At the r2SCAN+rVV10 level, tetragonal LiZnBN₂ in I4̄m2 shows a formation energy from the elements of -0.8 eV atom⁻¹.